Simulation summary

Within r²SCAN+U, Mg3Pd5Ti3O19 in P-1 is found to have a cell volume per atom of 11.1 Å³/atom.
Within r2SCAN, Ni₄Mn₃Sc₂₀ in #38 is found to have a crystal density of 3.82 g/cm^3, a cohesive energy of 4.18 eV atom⁻¹ and a total density of states (TDOS) at EF of 1.067 per eV per atom.
Within r2SCAN, YMnCoSi2 in I-4m2 (remark: the magnetic order is undecided) is found to have a highest magnetic moment on any atom of 2.99 Bohr magnetons, a μ0M of 0.53 T, an absolute DOS spin polarization at EF of 68 % and a ferromagnetic stabilization energy relative to the lowest competing magnetic order of 3 meV per magnetic atom.
CuO in #221 was studied in r²SCAN+U, where its bulk modulus equals 184 GPa.
SrZnTe2 in Pmn21 was studied in r2SCAN, where its cell volume per atom equals 33.3 Å³/atom.
Ru₃Fe in #194 (double counting: fixed, bands: pbesol, kelvin: 600) was studied in PBEsol+DMFT at 600 K with a fixed double counting, where its magnetic-ion contribution to the states at the poorer edge of the DMFT gap (0 if there is no gap or a wide band sets it) equals 0.00 %.
Within DD-RSH-CAM with spin-orbit coupling, BiOF in #82 is found to have a computed band-gap energy of 5.53 eV. Measurements on BiOF (matlockite (PbFCl) type, P4/nmm) find a band gap of 3.6 eV.
Mg2TiVN4 in I-4m2 was studied in PBEsol, where its cell volume per atom equals 9.2 Å³/atom.